Computed values

the gas-phase dissociation SiMe2(NHMe)⁻ → SiMe(NHMe) + CH3⁻ was studied in ωB97M-V//ωB97X-D3(BJ) (remark: not checked against measurements), where its energy of dissociation at 0 K equals 2.68 eV. Within r²SCAN+rVV10, the reaction Si2H6(g) + H* → SiH3* + SiH4(g) (exchange with a surface group; the two bonds swap partners) at a surface Ge atom on hydrogen-covered germanium (001) 2×1 surface (surface supercell of 2.56 nm²) (remark: not checked against measurements) is found to have an adsorption energy of the reactant before it reacts (negative values mean binding) of -0.37 eV, a reaction energy with both reactants and products at infinite separation of -0.42 eV, a reaction energy from separated reactants to adsorbed products, before desorption of -0.61 eV and a desorption energy of the gaseous product of 0.19 eV. (Al, F) co-substituted perovskite SrTiO₃ (1 Al on Ti sites and 1 F on O sites per 8 formula units) (most favorable arrangement found, cell and ions relaxed, space group P1, referred to pseudo-cubic axes a ≤ b ≤ c) was studied in DFT (LDA) (remark: the same calculation in r2SCAN+rVV10 missed its lab check; the cell is polar, so this may be a frozen ferroelectric's response; omits the quantum motion that keeps real SrTiO3 non-polar), where its ω_soft (E ∥ a) equals 100 cm^-1, its soft-mode frequency along the b axis equals 100 cm^-1, its soft-mode frequency along the c axis equals 33 cm^-1, its ratio of the soft-mode dielectric strength to the ionic permittivity along a equals 0.24, its soft-mode fraction of the ionic dielectric constant along b equals 0.11 and its soft-mode fraction of the ionic dielectric constant along c equals 0.13. A Hf atom (in HfI3; bonded to 3 I, and to 3 O of the surface) of the adsorbed product of the step O-H* + HfI4 → O-HfI3* + HI on surface-hydroxylated m-HfO₂(-111) (2.3 OH_t and 2.3 OH_br per nm²) (0.76 nm⁻² coverage) was studied in r²SCAN ΔSCF on r²SCAN+rVV10 geometries (remark: its lab check passed, but had no case like this; the product may have lower forms; less sure for a transition metal in a compound), where its Hf 4f7/2 CLS relative to the substrate component equals 0.33 eV, its initial-state Hf 4f7/2 chemical shift referenced to the substrate signal equals 0.58 eV and its final-state relaxation term in BE(Hf 4f7/2) − BE(substrate Hf 4f7/2) equals -0.25 eV. The point defect Hᵢ in tetragonal O₃PbTi was studied in DFT-HSE06 (remark: a lower state may be missing; a charge may not be stable; the host's gap is unsure), where its donor level (0/+) above E_v equals 2.77 eV, its donor level (0/+) below E_c equals 0.38 eV, its acceptor level (-/0) above E_v equals 2.97 eV and its acceptor level (-/0) below E_c equals 0.18 eV. Within r²SCAN+rVV10, an O atom (bonded to C; the higher in binding energy of 2 such; one of 2 alike) of gaseous pentacarbonyliron (Fe(CO)5) (free gas-phase molecule) is found to have a bond length d(O-C) of 1.14 Å. the gas-phase reaction NiCl2(AsH3) → NiCl2 + AsH3 was studied in PBE0-D3(BJ), where its r(Ni-As), leaving ligand, reactant geometry equals 2.432 Å, its total Wiberg-Mayer bond order to the leaving ligand equals 0.40, its k_rel (relaxed force constant) of the bond undergoing dissociation equals 74 N/m, its sum of Bader atomic charges over the leaving ligand in the reactant equals 0.24 e and its D_e (frozen fragment geometries) equals 90 kJ/mol. An H atom (of a hydroxyl; nearest O at 1.001 and 1.65 Å; its O has Ga at 1.87 Å (which has 4 O), In at 2.13 Å (5 O)) at interstitial H (charge +1; as a hydroxyl; nearest metals In at 2.5 Å, Ga at 2.5 Å, In at 2.6 Å, Ga at 3.0 Å and Ga at 3.0 Å) in a-InGaZnO (In:Ga:Zn = 1:2:1) was studied in LAK on r²SCAN geometries (remark: such values missed their lab check, which had only other elements; a learned potential made the glass; includes a lasting rearrangement of the glass), where its C_Q (e²qQ/h) of ²H equals 0.190 MHz and its η (EFG) equals 0.16. Within DFT-r2SCAN, an O atom (bonded to 2 In and 2 Zn; 2.99 Å from the defect) at interstitial H (charge +1; as a hydroxyl; nearest metals Ga at 2.3 Å, Zn at 2.4 Å, Zn at 2.6 Å, In at 2.8 Å and In at 2.8 Å) in amorphous InGaZnO4 (remark: such values missed their lab check; a learned potential made the glass; includes a lasting rearrangement of the glass) is found to have an electric quadrupole coupling constant C_Q of the O-17 nucleus of 1.12 MHz and a η (EFG) of 0.82. The reaction Si-N + HF → Si-F + H-N of one molecule with one Si-N bond in non-crystalline SiBCN with 8 atom % H (represented by Si₂₈B₂₄N₅₄C₈H₁₀) (one typical bond, r = 1.78 Å, θ(Si–N–Si) = 111°/122° to it, nearest neighbors of attacked Si: 4 N, of leaving N: 3 Si) was studied in r²SCAN+rVV10 (remark: barely checked against measurements; the glass is a bond-switching model; this glass's gap and easiest reactions may be those of defects; probably about 0.2 eV too low, to judge by coupled cluster on molecules), where its transition state energy E_TS (referenced to the free gas and pristine glass) equals 0.85 eV and its ΔE‡ relative to the molecule's lowest minimum beside the bond equals 1.37 eV. Within r²SCAN on r²SCAN+rVV10 geometries, a surface Ni atom (bonded to 4 Si, and to F of the adsorbate; 0.1 Å above the adsorbate-free surface's top heavy atom) beside intact adsorbed WF6 on clean NiSi(010) surface (indexed in Pnma with b as the shortest axis) (0.89 nm⁻² coverage) (remark: the thin slab distorts; the surface is metastable, as it has a lower form; partly dissociated, with a bond stretched by over 18%; at best metastable, as a reacted form is lower) is found to have a ground-state partial charge on Ni from Bader analysis of -0.33 e and a Bader charge on core-ionised Ni, counting the hole's positive charge of 0.05 e. Within r²SCAN ΔSCF on r²SCAN+rVV10 geometries, a C atom (in C2H6N; bonded to 3 H and N; one of 2 alike) of the adsorbed product of the step Hf(NMe2)4 → Hf(NMe2)3* + NMe2* on clean InP(110) (0.68 nm⁻² coverage) (remark: its lab check passed, but had no case like this; the product may have lower forms) is found to have an E_B(C 1s) (adsorbate-free surface E_vac = 0, calibrated to one experimental line) of 289.60 eV. gaseous SiF3(OiPr) (name: trifluoro(isopropoxy)silane) was studied in binary-encounter-Bethe (BEB) theory on Hartree-Fock orbitals with an ωB97M-V threshold (remark: not checked against measurements), where its Maxwellian electron-impact ionization rate coefficient at T_e = 2 eV equals 7.2e-17 m³/s, its Maxwellian electron-impact ionization rate coefficient at T_e = 3 eV equals 9e-16 m³/s, its Maxwellian electron-impact ionization rate coefficient at T_e = 5 eV equals 8.7e-15 m³/s and its Maxwellian electron-impact ionization rate coefficient at T_e = 10 eV equals 6.3e-14 m³/s. Within PBE0-D3(BJ)/SMD//B3LYP-D4, Ge-O bond breaking by HF₂⁻(aq) in SiGe modeled as a GeH₂(SiH₃)-OH cluster (plus 3 explicit H2O, etchant conc. 1 M, proceeding associatively) (remark: this method missed its lab check) is found to have an activation free energy at 25 °C (largest rise from the reactants or any earlier minimum) of 50.1 kJ/mol and a base-10 logarithm of the per-bond Eyring rate in s⁻¹ at 25 °C and an etchant concentration of 1 mol L⁻¹ of 4.0. Within LAK on r²SCAN geometries, an In atom (bonded to 6 O at 2.08 to 2.46 Å) in amorphous In-Ga-Zn oxide (In:Ga:Zn = 4:2:3) (defect-free, quenched sample 2) (remark: such values missed their lab check, which had only other elements; a learned potential made the glass) is found to have a ¹¹⁵In C_Q of -192 MHz. The step along [1-10] on the (110) surface of cubic AlRu (Pm-3m) (unreconstructed single-layer step, vicinal (4 4 -1) surface, terrace width 11.9 Å, second most stable edge termination in PBEsol at mid-range chemical potentials, lowest-coordinated atom Ru (CN 7), deficit of 0.5 Al atoms per period relative to bulk and terraces, for the Al atom with CN 11 (cutoff 3.09 Å)) was studied in DFT-PBEsol, where its outward displacement from the bulk position normal to the vicinal surface equals -0.01 Å and its average relative bond-length change Δd/d_bulk equals 0.1 %. Within LAK + Landauer transport, the Ti-terminated C49 TiSi2(010) / 4 atomic planes of hcp Ru(0001) / Ti-terminated C49 TiSi2(010) junction (layers named in order from the bottom, domain matching 6:12:6 in surface cells, strain within 2.4%, close-packed rows offset in azimuth by 13° then 13° relative to the preceding layer) (remark: the same calculation in r2SCAN missed its lab check on sharp joins of pure metals; an idealized interface) is found to have an ASR (area-specific resistance) of 11.7 fΩ m², a mean reflection coefficient for electrons of 71.8 % and a Landauer conductance per unit area of 0.06107 ×10¹⁵ S/m². Within DFT-PBEsol, Ir substituting for Al at the metastable form of the coincidence interface of IrAl(110) with O-terminated α-quartz SiO2(0001) (one antisite atom per 1.27 nm², matched at 10:6 surface cells, rotated by 0°, SiO2 strained by 1.4% and -0.6%) (remark: not checked against measurements; an idealized interface, with no sites tried inside the SiO2; the partner has distorted; the clean interface may be only metastable) is found to have an energy change on moving the solute from a substitutional site in bulk IrAl to the most stable segregation site of -1.16 eV. Within harmonic transition-state theory on r²SCAN+rVV10//rev-vdW-DF2, the reaction CCHCHCHC* → CHCHCHC* + C* on Si-terminated ZrSi2(021) (axes c < a < b) (remark: the same calculation in rev-vdW-DF2 missed its lab check on barriers) is found to have a base-10 logarithm of the forward reaction rate constant in s⁻¹ at 200 °C of 3.0, a base-10 logarithm of the forward reaction rate constant in s⁻¹ at 300 °C of 4.6, a base-10 logarithm of the forward reaction rate constant in s⁻¹ at 400 °C of 5.8 and a 300 °C reverse rate constant per site at unit coverages, log10(k/s⁻¹) of -0.4. Within HSE06 on r²SCAN geometries, hexagonal AlN (P6₃mc) (wurtzite, (0001)[1-100] shear, all other stress components relaxed) (remark: the same calculation in r2SCAN missed its lab check) is found to have an ideal shear strength τ_max (estimated at the strain where the r2SCAN stress peaks) of 21.5 GPa. Al_2 cluster on the clean α-Al₂O₃(0001) surface (lowest in energy among the flat-lying isomers) was studied in r²SCAN+rVV10, where its minimum Al-Al interatomic distance in the cluster equals 2.81 Å, its d_min(O_surf) equals 1.94 Å, its Q_Bader of the cluster equals 1.30 e, its net Hirshfeld spin moment of the cluster equals 0.0 μ_B and its E_adh (vs. isolated cluster at its as-adsorbed geometry, positive if bound) equals 3.72 eV. Within transition-state theory on ωB97M-V//r²SCAN+rVV10, the reaction C6H11O* + H2 → C6H12O + H* at a full inhibitor layer of 3-hexyne (bound by hexyne + H* → C6H11*; 3.0 per nm²) on hydroxylated m-ZrO₂(-111) with 4.5 bridging OH/nm² (1.33 nm² slab cell, gas phase at 10 Pa) (remark: r2SCAN+rVV10 missed its lab check on layers' densities and losses) is found to have an E_a,des of the gaseous product at 250 °C (Arrhenius) of 1.04 eV and a log10 of the first-order rate constant for desorption of the gaseous product in s⁻¹ at 250 °C of 9.3. the gas-phase reaction RuO4 + Si(OH)(OSiH3)3 → RuO3(OSi(OSiH3)3)(OH) (second reactant: a molecular model of a lone silanol; surface modeled: silica) was studied in ωB97X-D3(BJ), where its q(Ru) (Hirshfeld, reactant 1) equals 1.07 e, its r(H-O) for the reacting bond of reactant 2 equals 0.96 Å and its Mayer bond order of the second reactant's reacting hydrogen–oxygen bond equals 0.93. the O site occupied by N in a stack of amorphous Al₂O₃ between two Mo(110) contacts with an extra 6.2 O per nm² (distance to the outermost electrode plane 1.0 Å, interface 1, neighbours: 1 Al, 3 Mo, sheet density 8.9×10¹³ cm⁻²) was studied in DFT-r2SCAN (remark: one site in one model; the defect moves or rebonds away from this site), where its electron transfer to the electrode from the defect (QTAIM/Bader), number of electrons equals -0.17, its d_min of the N atom (bond to Al) equals 1.85 Å and its net atomic charge of N from Bader analysis equals -1.62 e.